{"compound": "initially bare cubic TaN(100), then modified (added F: 10.4 per nm²)", "system": "recoil ejection of F from the surface, PKA: outermost F with 1 F–Ta bond to the surface, direction: outward normal, cell: 0.77 nm², temperature: 0 K", "method": "RPBE on r²SCAN geometries", "remark": "not checked against measurements", "unrelaxed removal energy of neutral F (all atoms fixed) [eV]": 5.52}
{"compound": "InGaZnO4 (R3m) with Re on 11.1% of the Zn sites (1.4×10²¹ cm⁻³)", "system": "crystal with Ga and Zn in separate layers, periodic array of neutral dopants, at the undoped r2SCAN lattice, site symmetry 1, no spin-orbit coupling", "method": "r2SCAN", "remark": "not checked against measurements; another form is close in energy, and other methods may prefer it", "magnetic moment per dopant atom [Bohr magnetons]": 3.96, "Re magnetic moment [Bohr magnetons]": 2.89, "magnetic moment on the ligands of Re [Bohr magnetons]": 0.41}
{"compound": "wurtzite GaN", "space_group": "P63mc", "system": "interstitial Ta, charge +3, atom: Ta with 5 N at 1.97 to 2.72 Å and 1 Ga at 2.42 Å, part of the defect", "method": "HSE06 ΔSCF on r²SCAN geometries", "remark": "such values missed their lab check, which had only other elements; metastable, as the same atoms form a lower defect; the frozen core may make Ta's shifts 10 to 20% too large", "Ta 4f core-level binding energy shift relative to substitutional Ta on the Ga site in charge state +2 [eV]": -0.52}
{"compound": "bilayer of GaSe-type GaInS2 (S-Ga-In-S from the bottom) on GaSe sliding from AbbA BaaB to AbbA CbbC stacking", "system": "stacking written from the bottom layer up, anion sites capitalized, lattice mismatch fully accommodated by strain", "method": "rev-vdW-DF2", "remark": "not checked against measurements", "a [Å]": 3.759, "change in the potential step ΔV = V(vacuum above) − V(vacuum below) [mV]": 3.8, "switchable 2D polarization (half the absolute change in out-of-plane dipole moment per unit area) [pC/m]": 0.017}
{"compound": "one Co adatom at the triangular-microfaceted B step of the Ni(111) surface", "method": "r²SCAN+rVV10", "remark": "the adatom is metastable, as it's lower once it enters or rearranges the surface", "step-foot site energy referenced to the terrace [eV]": -0.826}
{"compound": "gas-phase dissociative electron attachment e⁻ + SbH2(OSiMe3) → SbH2⁻ + OSiMe3", "method": "CCSD(T)//ωB97X-D3(BJ)", "remark": "not checked against measurements", "thermochemical reaction threshold ΔE(0 K) [eV]": 2.19}
{"compound": "HfZrO4", "space_group": "Pc", "system": "La on Hf's site next to a vacancy of O, polar orthorhombic phase, Hf and Zr in alternate (001) planes, charge +2, spin 1/2, on the O site with 2 Hf and 1 Zr at a mean 2.11 Å, about C1 symmetry, nucleus: La with 8 O at 2.28 to 3.24 Å, part of the defect, 4.7 Å from the atom with the most spin", "method": "HSE06", "remark": "the defect's images may have set the spin's place", "local spin population from Voronoi analysis [electrons]": 0.010, "s-orbital spin population in the atom's PAW sphere [electrons]": 0.001, "Np↑ − Np↓ in the atom's PAW sphere [electrons]": 0.007, "f-projected spin magnetization within the atom's PAW sphere [electrons]": 0.002}
{"compound": "step Al(CH3)2Cl* → Al(CH3)2* + Cl* on Cp-precovered Al3Sc(111) (Al/Sc termination, 3.0 Cp nm⁻²)", "system": "slab cell with a surface area of 2.03 nm²", "method": "rev-vdW-DF2", "remark": "the saddle has no imaginary mode on a rigid slab; the surface itself rearranges; may include a further rebuilding of the surface", "Al-Cl separation at the saddle point for the dissociating bond [Å]": 2.92, "net Bader charge on the adsorbate in the activated complex [e]": -0.92, "ΔE_ZPE‡ for the forward reaction [eV]": -0.02}